DFT results

cubic V-Ni-Al compound VNi₆Al (#225) / DFT (r2SCAN) / bulk modulus 222 GPa
orthorhombic BiMnRhSe₄ (bismuth manganese rhodium selenide) (#62) / r2SCAN+rVV10 / maximum local moment m_max 4.27 μ_B / magnetization 0.00 T / min(E_non-FM) − E_FM -33 meV per magnetic atom